Computed values

magnesium manganese silicate (space group Pnma), element: Mg by r2SCAN+U -> energy above rivals once emptied of Mg 209 meV per atom